Computed values

Calculations on Zr₂O (space group P-3m1, #164) with vdW-DF-cx yield a Debye temperature Θ_D from the average sound velocity of 477.5 K.

Calculations on Co2Cu2Ni (space group P-1) (P-1 order with 50% unlike pairs) with EAM (force field) yield a cell volume per atom of 11.3 Å³/atom.

With optB88-vdW, we obtain for 1T-PtS₂ (+6.75% [11-20]/[0001] shear strain) a strain energy of 6.812 meV atom⁻¹ and a shearing stress of 1.670 GPa.

Calculations on KVS2O8 (space group C2/m) with DFT-PBEsol yield a N(E) within ~0.4 eV of E_F of 0.273 states/eV per atom, a spin polarization near the Fermi level of 100 % and a highest spin magnetic moment among all atomic sites of 1.850 μ_B.

Calculations on Ti₄AuTl₃ (space group P4/mmm, #123) with SCAN+rVV10 (remark: doubtful: it includes the strain energy of another functional's geometry) yield an E_form of -0.19 eV atom⁻¹.

With DFT-HSE06, we obtain for Na3Cu3P2Se2S6 (space group P1) a calculated minimum direct band gap of 2.993 eV.

With EAM (force field), we obtain for Co₃AlCu₂ (space group Amm2, #38) a Hill-averaged shear modulus G_H of 39.38 GPa, a Hill-averaged Young's modulus of 104.6 GPa, a Voigt-Reuss-Hill Poisson ratio ν_VRH of 0.328, a longitudinal acoustic velocity (polycrystalline average) of 4.527 km/s, a polycrystalline transverse sound velocity of 2.290 km/s and a Debye temperature Θ_D from the average sound velocity of 332.1 K.

With DFT-HSE06, we obtain for MgMnCuPt (space group F-43m, #216) (remark: not the ground state; without LO-TO splitting) a highest optical phonon frequency at Γ of 279 cm^-1.

Calculations on SrCa₃Ge₆ (space group Pm, #6) with DFT-PBEsol yield an E_form of -0.35 eV atom⁻¹.

With HSE06+D3(BJ), we obtain for C₇H₃AtN₄ (space group P2₁, #4) (P = 1.5 GPa) a calculated E_g of 3.05 eV.

Calculations on Zn₇CuO₈ (space group P4/mmm, #123) with DFT-r2SCAN yield a N(E) within ~0.4 eV of E_F of 0.071 states/eV per atom, a spin polarization near the Fermi level of -80.57 %, a Hill-averaged shear modulus G_H of 70.04 GPa, a Hill-averaged Young's modulus of 187.6 GPa, an elastic stiffness coefficient c11 of 251.9 GPa and an elastic stiffness coefficient c12 of 159.6 GPa.

Calculations on TiBi (space group Pm-3m, #221) with SCAN yield a N(E) within ~0.2 eV of E_F of 1.265 states/eV per atom and an average Fermi velocity of 3.701 10⁵ m/s.

With DFT-r2SCAN, we obtain for Li7BiO6 (space group R3) an electron effective mass of 0.81 m₀.

With r2SCAN+rVV10, we obtain for B2 IrAl (space group Pm-3m) (remark: doubtful) an average Fermi velocity of 4.690 10⁵ m/s.

With MS0, we obtain for Nb₃VMoC₅ (space group Cm, #8) (remark: doubtful: it includes the strain energy of another functional's geometry) an E_form of -0.29 eV atom⁻¹.

With DFT-PBEsol, we obtain for La₂Ir₄GeSi₃ (space group P-4m2, #115) (biaxially strained by -1.2% in the (001) plane) a cell volume per atom of 17.4 Å³/atom.